Q: What does r2SCAN+U give for RbCrCl3 in C2/c?
A: The magnetic moment is 0.00 μB/atom.

Task: estimate the DFT-r2SCAN result for YCaNaF₆ in P6̄, no. 174.
Answer: V/N 12.1 Å³/atom